DFT results

At the r²SCAN level, the sodium titanium oxide Na2TiO3 (space group P2_1/c) shows a magnetic moment of 0.00 Bohr magnetons per atom.
At the r²SCAN level, Li3Sb(BO3)2 (space group P2_1/c) shows a high-frequency dielectric constant ε∞ of 3.71, a frequency of the softest optical mode at the Brillouin-zone center of -155 cm⁻¹ and a highest zone-centre vibrational frequency including the LO shift of 1370 cm⁻¹.